When a neutral Y-site vacancy in rhombohedral Au3Y2Ca2 (space group R-3m) (28-atom simulation cell) is calculated with GGA-PBEsol, the mean density of states in a window of roughly ±0.4 eV centred on E_F is 0.738 states/eV per atom.
We ran HSE on Er substituting for Sn in Ti2Sn (space group P63/mmc) (16.7% Er) (remark: doubtful: the cells may be in different spin or electronic states, so their differences needn't come from the stated change) and found that its mean density of states in a window of roughly ±0.4 eV centred on E_F is 0.480 states/eV per atom.
When CaPt7Bi2P2 (space group I4/mmm) is calculated with GGA-PBEsol, the mean density of states in a window of roughly ±0.4 eV centred on E_F is 0.353 states/eV per atom.
When a Ta dopant on a Re site in tetragonal ReCaBa2O6 (sublattice concentration 1/4) is calculated with rMS-RPBEl, the mean density of states in a window of roughly ±0.4 eV centred on E_F is 0.362 states/eV per atom.
When monoclinic HfWTeS3 (space group Cm) is calculated with r²SCAN+rVV10, the mean density of states in a window of roughly ±0.4 eV centred on E_F is 0.469 states/eV per atom, the G_H is 24.90 GPa, the Hill-averaged Young's modulus is 60.95 GPa and the Poisson's ratio (Voigt–Reuss–Hill average) is 0.224.
We ran r²SCAN+rVV10 on a neutral Ti antisite on the Cu site in cubic CuTi3 (space group Pm-3n) (32-atom simulation cell) and found that its mean density of states in a window of roughly ±0.4 eV centred on E_F is 1.240 states/eV per atom.
When an Y dopant on a Ba site in tetragonal MgSrBa2O (space group P4/mmm) (sublattice concentration 1/12) is calculated with HSE, the mean density of states in a window of roughly ±0.4 eV centred on E_F is 0.623 states/eV per atom.
We ran HISS on a Fe dopant on a Pt site in hexagonal Pt2B (space group P63/mmc) (sublattice concentration 1/16) and found that its mean density of states in a window of roughly ±0.4 eV centred on E_F is 0.354 states/eV per atom, its spin polarisation in the vicinity of the Fermi level is -5.89 %, its total spin magnetic moment of the cell is 3.79 μB and its max. atomic spin moment m_s is 3.043 μB.
When a Li dopant on a Pd site in MnP-type PdSi (sublattice concentration 1/16) is calculated with r²SCAN, the mean density of states in a window of roughly ±0.4 eV centred on E_F is 0.268 states/eV per atom.
We ran PBEsol+U on a Gd dopant on a Nb site (12-fold site) in tetragonal Nb5Se4 (space group I4/m) (sublattice concentration 1/15) and found that its mean density of states in a window of roughly ±0.4 eV centred on E_F is 0.577 states/eV per atom, its spin polarisation in the vicinity of the Fermi level is -1.04 %, its total spin magnetic moment of the cell is 7.154 μB and its max. atomic spin moment m_s is 6.929 μB.
When tetragonal Ni3Pt2Fe2 (space group I4/mmm) is calculated with r²SCAN, the mean density of states in a window of roughly ±0.4 eV centred on E_F is 0.956 states/eV per atom, the spin polarisation in the vicinity of the Fermi level is -63.49 % and the max. atomic spin moment m_s is 3.132 μB.
When Na substituting for Ca in CaIn3 (space group P63/mmc) (1 in 6) is calculated with rev-vdW-DF2, the mean density of states in a window of roughly ±0.4 eV centred on E_F is 0.510 states/eV per atom.